Relaxed structures from a DFT study of Fe on Ga's site at the Ga core of the perfect 60° dislocation in GaAs (F-43m)

They can include metastable forms and reference structures, such as a clean host or a free molecule. Learned potentials proposed many of the starting structures, and made any amorphous part.

The defect in the dipole's cell (As288FeGa287, charge -1, net moment 4 μB), relaxed in r2SCAN:
576
Lattice="18.9511 -19.7375 -0.8986 22.6495 19.7375 0.508 0 0 16.0337" pbc="T T T"
As 24.823 -0.433 -0.233
As 23.01 -3.703 0.007
Ga 18.336 -2.881 -0.002
Ga 25.322 -2.878 0.044
Ga 23.185 -6.164 0.145
As 16.099 -3.755 0.086
As 20.644 -16.859 0.212
Ga 23.024 -16.022 0.208
As 23.191 -13.554 0.237
As 25.612 -10.265 0.233
Ga 20.929 -9.45 0.224
As 20.877 -6.99 0.164
As 27.972 -6.899 0.216
Ga 16.268 -6.195 0.224
As 30.341 -3.421 0.25
Ga 16.117 -16.039 0.27
As 16.275 -13.584 0.328
Ga 25.556 -12.756 0.253
Ga 18.578 -12.741 0.267
As 18.624 -10.285 0.268
Ga 27.958 -9.415 0.275
Ga 30.32 -5.95 0.272
Ga 14.068 -9.483 0.388
As 14.012 -7.06 0.391
Ga 11.645 -3.018 0.417
As 11.137 -0.643 0.387
As 11.784 -10.293 0.513
Ga 32.839 -2.764 0.479
Ga 9.475 -6.371 0.623
As 7.163 -7.051 0.727
As 9.471 -3.988 0.746
As 40.423 -0.436 0.666
As 33.488 -0.335 0.74
Ga 35.891 0.436 0.697
As 36.456 2.861 0.84
Ga 5.17 -2.856 0.878
Ga 1.194 0.442 1.049
Ga 32.132 3.958 1.009
Ga 34.441 7.037 0.963
As 5.709 -0.439 1.075
Ga 8.136 0.333 1.069
As 8.822 2.746 1.14
As 29.902 3.087 1.139
As 32.128 6.349 1.062
Ga 27.562 7.074 1.241
Ga 29.815 10.279 1.165
Ga 11.358 3.456 1.266
As 11.316 6.007 1.252
Ga 13.654 6.928 1.328
As 13.66 9.447 1.278
As 27.523 9.495 1.259
Ga 25.332 13.589 1.342
Ga 25.441 3.748 1.411
As 18.406 6.151 1.409
As 25.311 6.193 1.353
Ga 20.712 6.982 1.403
As 20.67 9.444 1.377
Ga 16.004 10.274 1.35
Ga 22.974 10.282 1.352
As 23.029 12.739 1.382
As 16.067 12.76 1.357
Ga 18.424 13.558 1.398
As 25.504 16.042 1.421
As 14.445 -0.544 1.546
As 16.253 2.834 1.463
As 23.207 2.86 1.502
Ga 18.556 3.685 1.492
As 18.621 16.022 1.46
Ga 20.992 16.863 1.468
As 21.362 -0.44 1.749
Ga 16.675 0.385 1.668
Ga 23.623 0.418 1.727
As 28.225 -0.388 1.751
As 19.517 -3.716 2.025
Ga 21.794 -2.883 1.985
As 26.631 -3.604 2.059
Ga 14.933 -2.93 2.073
Ga 30.219 0.864 2.08
Ga 19.533 -16.022 2.224
Ga 22.04 -12.729 2.242
As 22.096 -10.264 2.23
Ga 24.427 -9.439 2.226
As 17.421 -7.015 2.229
As 24.4 -6.965 2.162
Ga 19.7 -6.171 2.16
Ga 26.722 -6.079 2.185
Fe 28.966 -2.741 2.165
As 17.198 -16.885 2.261
As 19.71 -13.563 2.264
Ga 15.177 -12.734 2.347
As 29.122 -10.309 2.295
Ga 17.483 -9.461 2.277
As 31.48 -6.883 2.312
As 15.198 -10.299 2.376
Ga 12.871 -6.266 2.413
As 12.75 -3.853 2.401
Ga 10.639 -9.524 2.54
Ga 33.853 -6.114 2.455
As 34.007 -3.632 2.504
As 10.614 -7.125 2.599
Ga 36.436 -2.867 2.569
As 36.963 -0.435 2.687
Ga 39.343 0.418 2.678
Ga 6.075 -6.208 2.755
Ga 8.461 -3.095 2.793
Ga 32.538 0.71 2.786
As 6.159 -3.776 2.856
Ga 35.452 3.777 2.864
As 35.536 6.203 2.945
As 2.269 -0.414 3.047
As 33.162 3.067 2.981
As 9.05 -0.727 3.096
Ga 4.648 0.438 3.077
As 5.204 2.866 3.108
Ga 7.653 3.625 3.138
Ga 30.994 7.111 3.088
As 30.965 9.513 3.147
Ga 28.759 3.893 3.158
As 7.762 6.117 3.163
As 28.718 6.304 3.225
Ga 10.141 6.901 3.235
As 12.668 2.707 3.309
As 24.113 9.458 3.349
Ga 12.492 10.333 3.26
Ga 26.394 10.306 3.279
As 26.427 12.742 3.329
Ga 13.144 0.235 3.428
As 26.587 2.924 3.423
Ga 14.989 3.637 3.424
As 14.88 6.123 3.356
As 21.882 6.16 3.413
Ga 17.208 6.967 3.399
Ga 24.16 7.009 3.362
As 17.181 9.444 3.363
Ga 19.509 10.265 3.382
As 19.573 12.73 3.4
Ga 21.901 13.565 3.396
Ga 24.431 16.89 3.441
As 19.765 2.857 3.521
Ga 22.04 3.703 3.491
As 22.097 16.024 3.461
As 17.898 -0.446 3.721
Ga 20.16 0.409 3.712
Ga 27.039 0.506 3.694
As 24.817 -0.432 3.776
As 23.004 -3.705 4.026
Ga 18.336 -2.88 4.007
Ga 25.314 -2.879 3.989
Ga 23.184 -6.166 4.147
As 16.1 -3.754 4.096
As 20.644 -16.859 4.219
Ga 23.025 -16.022 4.216
As 23.192 -13.554 4.245
As 25.614 -10.266 4.239
Ga 20.928 -9.45 4.231
As 20.876 -6.991 4.172
As 27.974 -6.9 4.208
Ga 16.269 -6.195 4.233
As 30.379 -3.441 4.172
Ga 16.116 -16.04 4.278
As 16.274 -13.584 4.336
Ga 25.557 -12.756 4.26
Ga 18.578 -12.741 4.275
As 18.624 -10.286 4.276
Ga 27.96 -9.415 4.277
Ga 30.329 -5.964 4.298
Ga 14.069 -9.482 4.396
As 14.012 -7.06 4.4
Ga 11.645 -3.018 4.426
As 11.137 -0.643 4.396
As 11.785 -10.292 4.521
Ga 32.85 -2.775 4.522
Ga 9.475 -6.371 4.631
As 7.163 -7.051 4.735
As 40.424 -0.436 4.673
As 33.493 -0.337 4.742
Ga 35.894 0.434 4.702
As 9.471 -3.988 4.754
As 36.456 2.86 4.847
Ga 5.17 -2.856 4.886
Ga 32.133 3.962 5.014
Ga 34.442 7.038 4.97
As 5.709 -0.439 5.083
Ga 8.136 0.333 5.077
Ga 1.194 0.443 5.057
As 8.822 2.746 5.148
As 32.129 6.352 5.069
As 29.897 3.104 5.151
Ga 27.563 7.071 5.247
Ga 29.815 10.278 5.173
Ga 11.358 3.456 5.274
As 11.316 6.007 5.259
Ga 13.653 6.928 5.336
As 13.659 9.446 5.285
As 27.523 9.493 5.266
Ga 25.443 3.747 5.421
As 18.406 6.152 5.417
As 25.311 6.192 5.363
Ga 20.712 6.982 5.413
As 20.67 9.444 5.386
Ga 16.003 10.274 5.359
Ga 22.974 10.282 5.361
As 23.029 12.739 5.39
As 16.067 12.761 5.364
Ga 18.424 13.558 5.407
Ga 25.332 13.589 5.35
As 25.503 16.042 5.429
As 16.253 2.834 5.472
As 23.209 2.86 5.513
Ga 18.556 3.685 5.5
As 18.62 16.022 5.465
Ga 20.992 16.863 5.475
As 14.445 -0.544 5.555
Ga 16.675 0.385 5.677
Ga 23.623 0.419 5.735
As 21.363 -0.439 5.76
As 28.271 -0.372 5.758
As 19.516 -3.716 6.037
Ga 21.792 -2.881 5.998
As 26.613 -3.651 6.055
Ga 14.933 -2.929 6.082
Ga 28.981 -2.79 6.096
Ga 30.261 0.891 6.07
Ga 19.534 -16.022 6.232
Ga 22.04 -12.73 6.25
As 22.096 -10.265 6.238
Ga 24.427 -9.445 6.232
As 17.422 -7.014 6.237
As 24.395 -6.971 6.168
Ga 19.701 -6.171 6.168
Ga 26.727 -6.127 6.186
As 17.198 -16.884 6.268
As 19.71 -13.563 6.272
As 29.121 -10.311 6.301
Ga 17.484 -9.46 6.286
As 31.488 -6.898 6.325
Ga 15.18 -12.732 6.355
As 15.2 -10.297 6.385
Ga 12.871 -6.266 6.422
As 12.75 -3.853 6.409
Ga 10.639 -9.524 6.548
Ga 33.862 -6.125 6.469
As 34.032 -3.642 6.521
As 10.614 -7.125 6.608
Ga 36.454 -2.868 6.583
As 36.967 -0.434 6.694
Ga 39.346 0.419 6.686
Ga 6.075 -6.208 6.763
Ga 8.461 -3.095 6.801
Ga 32.566 0.72 6.785
As 6.159 -3.776 6.864
Ga 35.457 3.784 6.87
As 33.167 3.079 6.988
As 35.538 6.207 6.953
As 9.049 -0.727 7.104
As 2.269 -0.414 7.056
Ga 4.648 0.438 7.085
As 5.204 2.866 7.116
Ga 7.653 3.624 7.146
Ga 30.995 7.111 7.097
Ga 28.759 3.899 7.173
As 7.761 6.116 7.17
As 28.717 6.308 7.236
Ga 10.141 6.898 7.242
As 30.965 9.514 7.155
As 12.667 2.707 7.317
Ga 12.495 10.319 7.274
Ga 26.395 10.305 7.287
As 26.427 12.741 7.337
Ga 13.144 0.235 7.436
As 26.597 2.907 7.427
Ga 14.989 3.637 7.432
As 14.879 6.122 7.364
As 21.883 6.159 7.421
Ga 17.207 6.966 7.408
Ga 24.161 7.008 7.372
As 17.181 9.443 7.372
As 24.113 9.457 7.358
Ga 19.51 10.264 7.39
As 19.574 12.73 7.408
Ga 21.901 13.566 7.404
Ga 24.431 16.89 7.449
As 19.766 2.857 7.53
Ga 22.041 3.702 7.501
As 22.097 16.024 7.469
As 17.899 -0.446 7.73
Ga 20.161 0.409 7.723
Ga 27.053 0.485 7.718
As 24.827 -0.436 7.784
As 23.023 -3.706 8.028
Ga 18.336 -2.88 8.019
Ga 25.337 -2.874 8.021
As 16.099 -3.754 8.105
As 20.644 -16.859 8.228
Ga 23.024 -16.023 8.224
As 25.61 -10.27 8.248
Ga 20.93 -9.45 8.24
As 20.878 -6.99 8.181
As 27.963 -6.916 8.222
Ga 16.269 -6.195 8.242
Ga 23.187 -6.169 8.157
As 30.342 -3.438 8.208
Ga 16.119 -16.038 8.286
As 16.276 -13.583 8.345
As 23.191 -13.556 8.254
Ga 25.555 -12.76 8.269
Ga 18.579 -12.74 8.284
As 18.625 -10.285 8.285
Ga 27.958 -9.432 8.287
Ga 30.31 -5.992 8.291
Ga 14.069 -9.482 8.404
As 14.013 -7.059 8.408
Ga 11.644 -3.018 8.434
As 11.137 -0.643 8.404
As 11.785 -10.291 8.53
Ga 32.877 -2.749 8.51
Ga 9.475 -6.371 8.639
As 7.162 -7.051 8.743
As 40.425 -0.436 8.682
Ga 35.907 0.439 8.71
As 9.47 -3.988 8.763
As 33.498 -0.322 8.751
Ga 5.17 -2.856 8.894
As 36.458 2.865 8.855
Ga 32.136 3.964 9.024
Ga 34.443 7.04 8.979
As 5.708 -0.439 9.091
Ga 8.135 0.332 9.086
Ga 1.195 0.443 9.066
As 32.13 6.354 9.078
As 8.822 2.746 9.156
As 29.899 3.11 9.163
Ga 29.814 10.278 9.182
Ga 11.357 3.454 9.283
As 11.316 6.005 9.268
Ga 13.654 6.923 9.347
Ga 27.561 7.073 9.257
As 13.662 9.441 9.298
As 27.522 9.494 9.275
Ga 25.449 3.735 9.427
As 18.406 6.151 9.425
As 25.314 6.183 9.369
Ga 20.712 6.981 9.421
As 20.671 9.443 9.394
Ga 16.006 10.269 9.369
Ga 22.974 10.283 9.369
As 23.03 12.739 9.398
As 16.071 12.755 9.377
Ga 18.428 13.556 9.417
Ga 25.333 13.589 9.358
As 25.504 16.042 9.437
As 16.252 2.834 9.48
As 23.212 2.857 9.52
Ga 18.555 3.685 9.509
As 18.628 16.02 9.479
Ga 20.998 16.863 9.486
As 14.444 -0.544 9.562
Ga 16.674 0.385 9.685
Ga 23.629 0.415 9.749
As 21.368 -0.441 9.767
As 28.273 -0.362 9.79
As 19.525 -3.715 10.043
Ga 21.805 -2.883 10.004
As 26.61 -3.654 10.082
Ga 14.931 -2.929 10.09
Ga 28.96 -2.775 10.144
Ga 30.266 0.9 10.082
Ga 19.535 -16.022 10.24
As 22.096 -10.266 10.247
Ga 24.428 -9.448 10.243
As 17.423 -7.013 10.246
As 24.394 -6.973 10.179
Ga 19.703 -6.17 10.177
Ga 26.725 -6.133 10.205
As 17.199 -16.884 10.277
As 19.71 -13.563 10.281
Ga 22.041 -12.731 10.259
As 29.12 -10.314 10.313
Ga 17.485 -9.459 10.294
As 31.48 -6.887 10.33
Ga 15.181 -12.731 10.364
As 15.2 -10.296 10.393
Ga 12.871 -6.266 10.43
As 12.748 -3.853 10.418
Ga 33.858 -6.123 10.474
As 34.018 -3.639 10.525
Ga 10.639 -9.523 10.557
As 10.614 -7.124 10.616
Ga 36.452 -2.866 10.587
As 36.967 -0.433 10.705
Ga 39.348 0.419 10.696
Ga 6.075 -6.208 10.772
Ga 8.461 -3.095 10.81
Ga 32.569 0.724 10.801
As 6.158 -3.776 10.873
Ga 35.46 3.785 10.88
As 33.169 3.082 10.998
As 35.539 6.209 10.961
As 9.049 -0.727 11.113
As 2.269 -0.413 11.065
Ga 4.648 0.438 11.094
As 5.204 2.866 11.125
Ga 30.995 7.112 11.106
Ga 7.653 3.624 11.155
Ga 28.758 3.901 11.186
As 7.761 6.116 11.18
As 28.716 6.31 11.245
As 30.965 9.514 11.164
As 12.667 2.707 11.326
Ga 10.141 6.895 11.252
Ga 12.492 10.322 11.279
Ga 26.394 10.305 11.296
As 26.427 12.742 11.346
Ga 13.144 0.235 11.444
As 26.597 2.907 11.44
Ga 14.989 3.635 11.441
As 14.881 6.119 11.374
As 21.883 6.158 11.429
Ga 17.209 6.964 11.416
Ga 24.161 7.007 11.376
As 17.183 9.44 11.381
As 24.113 9.456 11.364
Ga 19.511 10.263 11.399
As 19.577 12.728 11.417
Ga 21.904 13.565 11.413
As 19.765 2.856 11.537
Ga 22.041 3.7 11.509
As 22.102 16.023 11.478
Ga 24.435 16.89 11.458
As 17.898 -0.446 11.736
Ga 20.161 0.408 11.73
As 24.827 -0.435 11.799
Ga 27.054 0.488 11.755
As 23.024 -3.705 12.041
Ga 18.337 -2.881 12.023
As 16.1 -3.754 12.111
Ga 25.337 -2.872 12.053
As 20.644 -16.859 12.237
Ga 23.024 -16.023 12.233
Ga 20.93 -9.45 12.249
As 20.878 -6.989 12.19
As 27.963 -6.915 12.237
Ga 16.269 -6.195 12.249
Ga 23.188 -6.169 12.17
As 30.338 -3.433 12.227
Ga 16.12 -16.038 12.295
As 23.191 -13.556 12.263
Ga 25.555 -12.76 12.279
Ga 18.58 -12.74 12.293
As 18.625 -10.284 12.293
As 25.61 -10.27 12.258
Ga 27.958 -9.431 12.299
Ga 30.309 -5.989 12.307
As 16.276 -13.583 12.354
Ga 14.069 -9.482 12.413
As 14.013 -7.059 12.417
Ga 11.644 -3.019 12.443
As 11.136 -0.644 12.412
As 11.786 -10.291 12.538
Ga 32.877 -2.749 12.526
Ga 9.475 -6.371 12.648
As 40.424 -0.436 12.692
Ga 35.905 0.439 12.722
As 7.162 -7.051 12.752
As 9.47 -3.988 12.771
As 33.496 -0.322 12.764
Ga 5.171 -2.856 12.903
As 36.459 2.864 12.865
Ga 32.136 3.965 13.035
Ga 34.443 7.04 12.988
As 5.709 -0.439 13.1
Ga 8.136 0.332 13.094
Ga 1.194 0.442 13.075
As 32.131 6.355 13.087
As 8.822 2.746 13.165
As 29.899 3.111 13.173
Ga 29.815 10.278 13.191
Ga 11.358 3.455 13.292
As 11.316 6.006 13.278
Ga 27.561 7.073 13.267
As 13.661 9.443 13.303
As 27.522 9.495 13.284
Ga 25.442 3.745 13.434
As 18.407 6.15 13.434
As 25.311 6.19 13.376
Ga 13.654 6.924 13.353
Ga 20.713 6.981 13.428
As 20.671 9.443 13.403
Ga 16.005 10.27 13.375
Ga 22.975 10.281 13.377
As 23.03 12.738 13.407
As 16.07 12.757 13.381
Ga 18.428 13.556 13.423
Ga 25.333 13.589 13.367
As 25.505 16.042 13.447
As 16.253 2.833 13.488
As 23.208 2.857 13.527
Ga 18.556 3.684 13.517
As 18.628 16.02 13.483
Ga 20.998 16.863 13.491
As 14.444 -0.544 13.57
Ga 16.675 0.384 13.693
As 21.363 -0.44 13.773
As 28.266 -0.364 13.821
Ga 23.623 0.416 13.763
As 19.518 -3.716 14.048
Ga 21.794 -2.882 14.012
As 26.617 -3.646 14.106
Ga 14.932 -2.93 14.098
Ga 30.257 0.9 14.094
Ga 19.534 -16.022 14.249
As 24.396 -6.97 14.191
Ga 19.701 -6.17 14.186
Ga 26.727 -6.123 14.222
Ga 28.984 -2.779 14.196
As 17.198 -16.884 14.287
As 19.71 -13.563 14.289
Ga 22.04 -12.73 14.268
As 22.096 -10.265 14.256
As 29.121 -10.31 14.324
Ga 17.484 -9.46 14.303
Ga 24.427 -9.444 14.253
As 17.422 -7.014 14.254
As 31.484 -6.89 14.339
Ga 15.18 -12.732 14.373
As 15.2 -10.297 14.402
Ga 12.871 -6.266 14.439
As 12.75 -3.853 14.426
Ga 33.859 -6.121 14.479
As 34.029 -3.64 14.532
Ga 10.639 -9.523 14.566
As 10.615 -7.124 14.625
Ga 36.452 -2.868 14.592
As 36.964 -0.434 14.716
Ga 39.344 0.419 14.705
Ga 6.075 -6.208 14.781
Ga 8.461 -3.095 14.818
Ga 32.56 0.722 14.816
As 6.159 -3.776 14.882
Ga 35.459 3.784 14.89
As 33.17 3.079 15.006
As 35.539 6.208 14.97
As 9.049 -0.727 15.121
As 2.269 -0.414 15.073
Ga 4.648 0.438 15.103
As 5.204 2.866 15.134
Ga 30.995 7.112 15.115
Ga 7.653 3.625 15.164
Ga 28.758 3.902 15.197
As 7.761 6.117 15.189
As 30.965 9.514 15.173
As 12.668 2.707 15.334
As 28.717 6.311 15.253
Ga 10.14 6.9 15.261
Ga 12.493 10.325 15.284
Ga 26.394 10.306 15.305
As 26.587 2.925 15.442
Ga 14.989 3.637 15.449
As 14.88 6.122 15.382
As 21.882 6.159 15.437
Ga 17.208 6.966 15.424
Ga 24.16 7.008 15.386
As 17.182 9.443 15.389
As 24.113 9.458 15.373
Ga 19.51 10.264 15.407
As 19.574 12.729 15.425
As 26.427 12.742 15.354
Ga 21.902 13.565 15.421
Ga 13.145 0.235 15.453
As 19.765 2.856 15.546
Ga 22.04 3.702 15.517
As 22.098 16.024 15.487
Ga 24.432 16.89 15.466
As 17.898 -0.446 15.745
Ga 20.16 0.408 15.738
Ga 27.043 0.518 15.781
